formula  system  functional  remark  Hf 4f7/2 binding energy shift relative to the substrate peak [eV]  initial-state component of the Hf 4f7/2 binding energy shift with respect to the substrate line [eV]  final-state contribution to the Hf 4f7/2 core-level shift relative to the substrate peak [eV]
clean m-HfO₂(001)  surface Hf atom (bonded to 6 O and H; 1.0 Å below the adsorbate-free surface's top heavy atom) beside reacted Si2H6 (split into H5Si2 (on Hf and O) and H (on Hf)), adsorbate coverage of 0.95 per nm²  r²SCAN ΔSCF on r²SCAN+rVV10 geometries  its lab check passed, but had no case like this; the surface is metastable, as it has a lower form; other products may be lower; less sure for a transition metal in a compound  -0.24  -0.30  0.06